Computed values

monoclinic HfO2 (P21/c), W on Hf's site next to a vacancy of O, charge +1, spin 1/2, on the O site with 4 Hf at a mean 2.20 Å, about C1 symmetry, nucleus: O with 1 W at 1.94 Å and 2 Hf at 2.13 to 2.16 Å, 1.94 Å from the atom with the most spin by HSE06 → principal component of A(¹⁷O) with the smallest absolute value 7.64 MHz, ¹⁷O HFC principal value A_ii (second largest in magnitude) 11.0 MHz, ¹⁷O principal hyperfine coupling constant (largest in magnitude) -13.6 MHz, core spin-polarisation contribution to A_iso(¹⁷O) 3.48 MHz
SiO2(10-10) (α-quartz) hydroxylated with 7.6 vicinal silanols per nm², Cl atom (bonded to Al; accepting an H bond from O; one of 2 alike) of intact adsorbed AlCl3, surface coverage 0.76 nm⁻² by r2SCAN on r2SCAN+rVV10 geometries → ground-state Bader charge of Cl -0.79 e, Bader charge of Cl with the core hole (hole charge included) 0.03 e, core-hole-induced increase in the adsorbate's Bader electron count (overestimates CT) 0.09
a-InZnO (In:Zn = 1:1), O atom (bonded to 1 In and 3 Zn; 3.49 Å from the defect) at an O vacancy (charge 0; the missing O was bonded to 2 In and 2 Zn; nearest metals In at 1.4 Å, Zn at 1.7 Å, In at 2.6 Å, Zn at 2.7 Å and Zn at 3.0 Å) by LAK on r2SCAN geometries (remark: such values missed their lab check; a learned potential made the glass; it may ionize in a larger cell) → electric quadrupole coupling constant C_Q of the O-17 nucleus -3.15 MHz